## pristine (100) surface of TiN, reaction Ru(EtCp)(dmpd) → Ru(dmpd)* + EtCp* (Ru(EtCp)(dmpd) = (2,4-dimethylpentadienyl)(ethylcyclopentadienyl)ruthenium) at a full inhibitor layer of ethanol (bound by EtOH → C2H5O* + ½ H2; 6.7 per nm²), less one molecule per cell,, 1.78 nm² slab cell, gas phase at 10 Pa
transition-state theory on optB88-vdW//r2SCAN+rVV10 results
remark: not checked against measurements; a surface atom is drawn up, over an unknown barrier; from a constrained structure, not a true saddle; its electronic state is in doubt; the final products' energy is unknown; with estimated vibrations
log10(r_net / s⁻¹) per site at 150 °C, competing reactions neglected: -42.4
log10(r_net / s⁻¹) per site at 250 °C, competing reactions neglected: -34.5
log10(r_net / s⁻¹) per site at 350 °C, competing reactions neglected: -29.1

## a-Al2O3 with an OH site density of 7.2 sites/nm², reaction O-H* + WF6 → O-WF5* + HF at a full inhibitor layer of aniline (bound by aniline + OH* → C6H6N* + H2O; 4.5 per nm²), less one molecule per cell,, 1.11 nm² slab cell, gas phase at 10 Pa
transition-state theory on optB88-vdW//r2SCAN+rVV10 results
remark: not checked against measurements; from a constrained structure, not a true saddle; one patch of a glass that a learned potential made; other bonds change too; the slab has a lower form; the true top may be higher; with estimated vibrations
log10(r_net / s⁻¹) per site at 250 °C, competing reactions neglected: -10.1
log10(r_net / s⁻¹) per site at 400 °C, competing reactions neglected: -8.0
log10(r_net / s⁻¹) per site at 550 °C, competing reactions neglected: -6.6

## NH2/NH-terminated amorphous Si3N4 (4.3 NH2/nm², 4.3 NH/nm²), reaction N-H* + Ru(tmm)(CO)3 → N-Ru(CO)3(tmm·H)* (Ru(tmm)(CO)3 = tricarbonyl(trimethylenemethane)ruthenium) at a full inhibitor layer of butanal (bound by butanal → C4H8O*; 0.9 per nm²), 1.16 nm² slab cell, gas phase at 10 Pa
transition-state theory on optB88-vdW//r2SCAN+rVV10 results
remark: not checked against measurements; from a constrained structure, not a true saddle; its edge-sharing tetrahedra may be unusually reactive; one patch of a glass that a learned potential made; the product can fall back, so it assumes a further step that takes 1 s; the slab has a lower form; the true top may be higher; with estimated vibrations
log10(r_net / s⁻¹) per site at 150 °C, competing reactions neglected: -7.6
log10(r_net / s⁻¹) per site at 250 °C, competing reactions neglected: -8.7
log10(r_net / s⁻¹) per site at 350 °C, competing reactions neglected: -9.5

## amorphous SiO2 with 4.1 OH per nm², reaction O-[C6H15Si]* + Hf(NMe2)4 → O-Hf(NMe2)3* + [C6H15Si]NMe2 (Hf(NMe2)4 = tetrakis(dimethylamido)hafnium) at a full inhibitor layer of butyl(dimethylamino)dimethylsilane (bound by SiMe2(nBu)(NMe2) + H* → SiC6H15* + C2H7N; 2.1 per nm²), less one molecule per cell,, 1.45 nm² cell, gas at 10 Pa
transition-state theory on ωB97M-V//r2SCAN+rVV10 results
remark: not checked against measurements; an unconfirmed saddle; one patch of a glass that a learned potential made; the slab has a lower form; with estimated vibrations
log10(r_net / s⁻¹) per site at 150 °C, competing reactions neglected: -13.9
log10(r_net / s⁻¹) per site at 250 °C, competing reactions neglected: -12.3
log10(r_net / s⁻¹) per site at 350 °C, competing reactions neglected: -11.2

## amorphous HfO2 with 6.7 OH per nm², reaction O-H* + HfCp(NMe2)3 → O-Hf(C5H5)(NMe2)2* + HNMe2 (HfCp(NMe2)3 = (cyclopentadienyl)tris(dimethylamido)hafnium) at a full inhibitor layer of hexanethiol (bound by HexSH + OH* → C6H13S* + H2O; 4.2 per nm²), 1.19 nm² cell, gas at 10 Pa
transition-state theory on HSE06-D3(BJ)//r2SCAN+rVV10 results
remark: not checked against measurements; from a constrained structure, not a true saddle; one patch of a glass that a learned potential made; the final products' energy is unknown; with estimated vibrations
log10(r_net / s⁻¹) per site at 150 °C, competing reactions neglected: -59.0
log10(r_net / s⁻¹) per site at 250 °C, competing reactions neglected: -49.1
log10(r_net / s⁻¹) per site at 350 °C, competing reactions neglected: -42.4

## ruthenium (0001) with 100% of its fcc hollows filled by adsorbed H, reaction H2 → H* + H*, 1.01 nm² slab cell, gas phase at 10 Pa
transition-state theory on rev-vdW-DF2//r2SCAN+rVV10 results
remark: r2SCAN+rVV10 missed its lab check on barriers; assumes that the H is carried off; the product is barely a minimum
log10(r_net / s⁻¹) per site at 150 °C, competing reactions neglected: -6.8
log10(r_net / s⁻¹) per site at 250 °C, competing reactions neglected: -4.9
log10(r_net / s⁻¹) per site at 350 °C, competing reactions neglected: -3.6
log10(r_net / s⁻¹) per site at 450 °C, competing reactions neglected: -3.0

## pristine Mo(110), reaction MoO2Cl2 → MoO2Cl* + Cl* at a full inhibitor layer of ethanethiol (bound by EtSH → C2H5S* + ½ H2; 5.9 per nm²), 1.54 nm² slab cell, gas phase at 10 Pa
transition-state theory on rev-vdW-DF2//r2SCAN+rVV10 results
remark: not checked against measurements; from a constrained structure, not a true saddle; the adsorbed precursor is ionized, so this holds only at about one per cell; the product can fall back, so it assumes a further step that takes 1 s; the top may be a constrained point on the way into the layer; with estimated vibrations
log10(r_net / s⁻¹) per site at 250 °C, competing reactions neglected: -3.5
log10(r_net / s⁻¹) per site at 400 °C, competing reactions neglected: -2.8
log10(r_net / s⁻¹) per site at 550 °C, competing reactions neglected: -3.5

## a-TiO2 with an OH site density of 4.1 sites/nm², reaction O-H* + Ti(NMe2)4 → O-Ti(NMe2)3* + HNMe2 (Ti(NMe2)4 = tetrakis(dimethylamido)titanium) at a full inhibitor layer of bis(dimethylamino)dimethylsilane (bound by SiMe2(NMe2)2 + H* → SiC4H12N* + C2H7N; 2.0 per nm²), 1.46 nm² slab cell, gas phase at 10 Pa
transition-state theory on r2SCAN+rVV10 results
remark: not checked against measurements; one patch of a glass that a learned potential made; with estimated vibrations
log10(r_net / s⁻¹) per site at 150 °C, competing reactions neglected: -2.3
log10(r_net / s⁻¹) per site at 250 °C, competing reactions neglected: -3.0
log10(r_net / s⁻¹) per site at 350 °C, competing reactions neglected: -3.5

## hexagonal La2O3(0001) surface with a hydroxyl density of 10.0 OH/nm², reaction BuSH → SBu* + H* (by S-H scission; BuSH = butanethiol), 1.20 nm² slab cell, gas phase at 10 Pa
transition-state theory on optB88-vdW//r2SCAN+rVV10 results
remark: r2SCAN+rVV10 missed its lab check on sticking probabilities; includes a rearrangement of the surface; no saddle was found; the product can fall back, so it assumes a further step that takes 1 s; the slab has a lower form; the surface has many forms, and lower ones may exist; with estimated vibrations
log10(r_net / s⁻¹) per site at 150 °C, competing reactions neglected: 0.2
log10(r_net / s⁻¹) per site at 250 °C, competing reactions neglected: -2.4
log10(r_net / s⁻¹) per site at 350 °C, competing reactions neglected: -4.1
log10(r_net / s⁻¹) per site at 450 °C, competing reactions neglected: -5.4

## pristine W(110), reaction [C5H14NSi]* + HfCl4 → Cl* + [C5H14NSi]HfCl3* at a full inhibitor layer of (dimethylamino)trimethylsilane (bound by SiMe3(NMe2) → SiC5H14N* + ½ H2; 2.0 per nm²), 1.48 nm² slab cell, gas phase at 10 Pa
transition-state theory on optB88-vdW//r2SCAN+rVV10 results
remark: not checked against measurements; from a constrained structure, not a true saddle; the top may be a constrained point on the way into the layer; with estimated vibrations
log10(r_net / s⁻¹) per site at 150 °C, competing reactions neglected: -6.1
log10(r_net / s⁻¹) per site at 250 °C, competing reactions neglected: -5.1
log10(r_net / s⁻¹) per site at 350 °C, competing reactions neglected: -4.4

## a-Ta2O5 with an OH site density of 4.7 sites/nm², reaction [C2H3O2]* + MoO2Cl2 → Cl* + [C2H3O2]MoO2Cl* at a full inhibitor layer of acetic acid (bound by AcOH + OH* → C2H3O2* + H2O; 3.9 per nm²), 1.27 nm² slab cell, gas phase at 10 Pa
transition-state theory on HSE06-D3(BJ)//r2SCAN+rVV10 results
remark: not checked against measurements; a lower path may exist; from a constrained structure, not a true saddle; in the adsorbed product the ligand only bridges to the surface; one patch of a glass that a learned potential made; the product can fall back, so it assumes a further step that takes 1 s; the reference layer relaxed to a lower form; the slab has a lower form; the top may be a constrained point on the way into the layer; with estimated vibrations
log10(r_net / s⁻¹) per site at 250 °C, competing reactions neglected: -6.7
log10(r_net / s⁻¹) per site at 400 °C, competing reactions neglected: -8.5
log10(r_net / s⁻¹) per site at 550 °C, competing reactions neglected: -9.7

## Cu2O(100) with 5.6×10¹⁴ cm⁻² bridging OH (copper native oxide model), reaction O-H* + RuO4 → O* and (RuO4·H)*, 1.43 nm² slab cell, gas phase at 10 Pa
transition-state theory on rev-vdW-DF2//r2SCAN+rVV10 results
remark: this method missed its lab check on sticking probabilities; an electron probably moves on adsorption; its electronic state is in doubt; the product can fall back, so it assumes a further step that takes 1 s
log10(r_net / s⁻¹) per site at 150 °C, competing reactions neglected: -8.5
log10(r_net / s⁻¹) per site at 250 °C, competing reactions neglected: -7.1
log10(r_net / s⁻¹) per site at 350 °C, competing reactions neglected: -6.6
log10(r_net / s⁻¹) per site at 450 °C, competing reactions neglected: -7.3

## pristine Cu(111), reaction Zr(NMe2)4 → Zr(NMe2)3* + NMe2* (Zr(NMe2)4 = tetrakis(dimethylamido)zirconium) at a full inhibitor layer of acetic acid (bound by AcOH → C2H3O2* + ½ H2; 6.7 per nm²), less one molecule per cell,, 1.48 nm² slab cell, gas phase at 10 Pa
transition-state theory on optB88-vdW//r2SCAN+rVV10 results
remark: not checked against measurements; a higher saddle may lie on the way; the inhibitors move aside, over an unknown barrier; the product can fall back, so it assumes a further step that takes 1 s; the top may be a constrained point on the way into the layer; with estimated vibrations
log10(r_net / s⁻¹) per site at 150 °C, competing reactions neglected: -2.4
log10(r_net / s⁻¹) per site at 250 °C, competing reactions neglected: -5.3
log10(r_net / s⁻¹) per site at 350 °C, competing reactions neglected: -7.2